First-principles data

PET-OMat-S (machine-learned potential) gives FeGe2 (space group I4/mcm) (-0.8% uniaxial strain along [001]) (remark: without LO-TO splitting) a top zone-centre optical mode of 296 cm-1. hybrid DFT (HSE06) gives ThIn₂F₆ (space group P6̄2m) a calculated electronic band gap of 3.00 eV. DFT (r2SCAN) gives ilmenite-type magnesium metagermanate (space group R3̄) (+1.5% biaxial strain in the (10-10) plane) a lowest zone-center optical phonon frequency (negative if imaginary) of 197.2 cm-1. DFT (LDA) gives MgHg₂Se₂Te (space group Imm2) (remark: doubtful: it includes the strain energy of another functional's geometry) a formation energy from the elements of -0.46 eV per atom. SCAN+rVV10 gives ordered Sr₀.₅Ca₀.₅O (space group P4/mmm) a volume per atom of 15.5 Å³ per atom. hybrid DFT (HSE06) gives CaIrNiSi₂ (space group I4̄m2) a density of states within about 0.2 eV of the Fermi energy of 0.372 states/eV per atom, a VRH shear modulus G of 78.69 GPa, a Young's modulus (Voigt–Reuss–Hill average) of 196.8 GPa, an elastic stiffness constant C11 of 211.6 GPa, an elastic stiffness constant C12 of 69.43 GPa and an elastic stiffness constant C13 of 104.1 GPa. DFT (r2SCAN) predicts that CaLaNiCu (space group Amm2) has a density of 5.385 g/cm^3, a mean nearest-neighbour (NN) spacing of 2.759 angstrom, a unit-cell edge length a of 4.134 angstrom, a lattice constant b of 4.013 angstrom, a c-axis lattice parameter of 11.20 angstrom and an average distance from the Ni site to its 9 nearest neighbors of 2.932 angstrom. DFT (r2SCAN) gives ZnAl2SnP4 (space group I-42m) (on the lattice of ZnAl2SnAs4) a mean nearest-neighbour (NN) spacing of 2.483 angstrom and an average distance from the P site to its 4 nearest neighbors of 2.500 angstrom. r²SCAN+D3(BJ) predicts that Mg2GaPN4 (space group Pmn21) (+1.6% biaxial strain in the (001) plane, other dimensions held) (remark: without LO-TO splitting) has a top zone-centre optical mode of 925 cm-1. DFT-PBEsol predicts that RbNaO (space group F4̄3m) has a static k value of 10.7. DFT-PBEsol gives K₂HfTeO₆ (space group Fm3̄m) (-1.2% uniaxial strain along [001]) (remark: without LO-TO splitting) a top zone-centre optical mode of 843 cm-1. HSE12s gives Li₃InMn₄Sn₄ (space group I4mm) a volume per atom of 22.8 Å³ per atom. HISS gives B2 CoFe (-2.4% biaxial strain in the (110) plane) a net spin moment of 2.49 μ_B/atom. Experiment gives unstrained CoFe (CuZn type, Pm-3m) a saturation moment per atom of 2.35 μB (0 K, ordered state). DFT (r2SCAN) predicts that PtPdNi₂Si₂ (space group P4mm) has a calculated electronic band gap of 0.00 eV. DFT (r2SCAN) gives ScPdAg (space group Cmcm) (+4.5% shear strain between [010] and [100]) a density of states within about 0.2 eV of the Fermi energy of 0.458 states/eV per atom, a strain energy of 6.251 meV/atom and a shear stress τ of 2.578 GPa. DFT (LDA) gives Hf2CCd (space group R3m) a volume per atom of 16.7 Å³ per atom. MACE-MPA-0 (machine-learned potential) gives Zr₂Ag₂GaAl (space group P6̄m2) a VRH shear modulus G of 57.11 GPa, a Young's modulus (Voigt–Reuss–Hill average) of 144.2 GPa, an elastic stiffness constant C11 of 206.6 GPa, an elastic stiffness constant C12 of 80.11 GPa, an elastic stiffness constant C13 of 62.31 GPa and an elastic stiffness constant C33 of 124.0 GPa. TM predicts that ordered Zr₂Si₀.₂₅Ge₀.₇₅ (space group P422) has a formation energy from the elements of -0.88 eV per atom. SCAN+rVV10 gives Sc₃ZnAl₂ (space group P4/mmm) (+3% biaxial strain in the (110) plane, other dimensions held) a density of states within about 0.2 eV of the Fermi energy of 0.533 states/eV per atom, a strain energy of 16.50 meV/atom and an average of the two in-plane principal stresses (tension taken as positive) of 5.275 GPa. hybrid DFT (HSE06) predicts that MgPtAgIn (space group F4̄3m) has a lowest zone-center optical phonon frequency (negative if imaginary) of 80.68 cm-1. HSE12s gives AcLaTl₂Se₂S₂ (space group P2/m) a calculated electronic band gap of 2.45 eV. r²SCAN+SOC predicts that Cd4Bi (space group P-3m1) (on the lattice of In4Bi) has a density of states within about 0.2 eV of the Fermi energy of 0.420 states/eV per atom. DFT (r2SCAN) gives Heusler TiCu₂Al (-1% biaxial strain in the (110) plane) a density of states within about 0.2 eV of the Fermi energy of 0.393 states/eV per atom, an average Fermi velocity of 5.372 10⁵ m/s, a strain energy of 2.556 meV/atom and an average of the two in-plane principal stresses (tension taken as positive) of -3.164 GPa. HSE06+D3(BJ) predicts that IF3 (space group Cmc21) (at 1 GPa) has a calculated min. direct gap of 3.027 eV. hybrid DFT (HSE06) predicts that chalcopyrite copper aluminum diselenide (space group I4̄2d) has a formation energy from the elements of -0.81 eV per atom. DFT (r2SCAN) predicts that SrMgRh₂N₂ (space group P4/mmm) has a volume per atom of 16.1 Å³ per atom. DFT-PBEsol gives Na₂SrSbF (space group P4/mmm) (remark: doubtful: two programs disagree under PBEsol) a hole effective mass (harmonic mean over directions) of 0.264 mₑ. vdW-DF predicts that NiO₂F₂ (space group P1̄) (-1.2% uniaxial strain along [010]) has a volume per atom of 12.0 Å³ per atom. PBEsol0 gives KGeO₆I (space group P312) a calculated electronic band gap of 5.70 eV. r²SCAN+rVV10 gives bismuth bromide (space group C2/m) (+1% biaxial strain in the (001) plane, other dimensions held) a mean nearest-neighbour (NN) spacing of 2.877 angstrom, a minimum distance from Bi to its nearest neighbors of 2.876 angstrom and a first-shell Bi bond distance (max.) of 2.882 angstrom. DFT (LDA) gives Ru₅Ga (space group Cmmm) a density of states within about 0.2 eV of the Fermi energy of 1.216 states/eV per atom. DFT-PBEsol gives Ba2CaO3 (space group Immm) a formation energy from the elements of -2.71 eV per atom.